Calculated properties

| formula | space group | system | theory | remark | result |
|---|---|---|---|---|---|
| the reaction SiH3CH3* → SiH2CH3* + H* on Si-terminated CoSi2(111) precovered with 3.6 CO per nm² | - | 1.12 nm² cell | r2SCAN+rVV10//rev-vdW-DF2 | not checked against measurements | reaction energy E_rxn, non-interacting separate adsorbates -0.80 eV |
| amorphous multicomponent oxide with In, Ga and Zn cations in a mole ratio of 1:2:1 | - | O atom (bonded to 2 In, 1 Ga and 1 Zn; 2.65 Å from the defect) at an O vacancy (charge 0; the missing O was bonded to 1 In and 2 Ga; nearest metals Ga at 1.5 Å, Ga at 1.6 Å, In at 2.3 Å, Zn at 2.9 Å and Zn at 2.9 Å) | LAK on r2SCAN geometries | such values missed their lab check; a learned potential made the glass | ¹⁷O quadrupole coupling constant (C_Q) -2.91 MHz |
| a-In-Zn-O (cation ratio In:Zn = 1:5) | - | O atom (neighbours Zn at 1.94 Å (which has 3 O), Zn at 1.98 Å (4 O), Zn at 2.05 Å (4 O), Zn at 2.25 Å (3 O); 2.91 Å from the defect) at an O vacancy (charge 0; the missing O was bonded to 1 In and 3 Zn; nearest metals Zn at 1.5 Å, Zn at 2.0 Å, Zn at 2.4 Å, In at 2.5 Å and Zn at 3.1 Å), spectral broadening 1 eV, measured ZnO peak used as the energy calibration standard | r2SCAN with half a core hole | such values missed their lab check; a learned potential made the glass | O K-edge onset energy (σ = 0.25 Mb) 531.09 eV; spectral centroid E_c of the oxygen K-edge absorption in the range 528 to 548 eV 538.32 eV; O K-edge XANES peak energy (peak 1 of 2) 534.3 eV; position of the 2nd of 2 oxygen K-edge absorption peaks 537.8 eV |
| SiO2(101) (α-cristobalite, 4.9 single silanols/nm²) | - | band of the O-H stretch of weakly hydrogen-bonded OH bonded to Si (the higher in wavenumber of 2 such; 3 modes per cell) at the reacting site before the step O-H* + HfI4 → O-HfI3* + HI, 1.6 nm² supercell | GGA-PBEsol | - | mean length of the bonds involved in the stretch 0.979 angstrom |
| monoclinic HfO2 | P21/c | S on O's site next to Sr on Hf's site, charge +1, spin 1/2, on the O site with 3 Hf at a mean 2.08 Å, about C1 symmetry, nucleus: Hf with 7 O at 2.09 to 2.25 Å and 1 S at 2.57 Å, 2.57 Å from the atom with the most spin | HSE | this charge is never the stable one | ∫(ρ↑ − ρ↓) dV over the atom's Voronoi cell 0.002 electrons; integrated d spin density inside the atomic PAW sphere 0.001 electrons |
| decomposition of surface-bound RuH2(PF3)4 to surface-bound RuH(PF3)4 and H on Al-terminated RuAl(100) bearing an H precoverage of 13.6 per nm² | - | 1.61 nm² surface supercell | optB88-vdW//rev-vdW-DF2 | the same calculation in rev-vdW-DF2 missed its lab check on clean surfaces' barriers; an adsorbed state may be short-lived; it may split as it lands; only an estimate, as no saddle converged | forward activation barrier from the adsorbed reactant 0.00 eV |
| 4H-SiC(0001), with one OH on each top Si atom | - | band of the Mo-O stretch of O bonded to Mo (mixed with the bend of OH bonded to Si; one mode per cell) at the reacting site after the step O-H* + MoO2Cl2 → O-MoO2Cl* + HCl, 1.0 nm² cell | r2SCAN+rVV10 | not checked against measurements; an idealized termination; the product may have lower forms | infrared intensity I_⊥ (per cell, field perpendicular to the surface plane) 79 km/mol |
| gas-phase reaction Ta(CH3O)I4 + CH3OH → Ta(CH3O)2I3 + HI | - | - | transition-state theory with Eckart tunneling on r2SCAN-D4//ωB97X-D3(BJ) | the same calculation in ωB97M-V missed its lab check on rates | log10 k_HPL at 100 °C (k in cm³/molecule/s) -12.8; log10 k_HPL at 200 °C (k in cm³/molecule/s) -13.3; log10 k_HPL at 300 °C (k in cm³/molecule/s) -13.5; log10 k_HPL at 400 °C (k in cm³/molecule/s) -13.6 |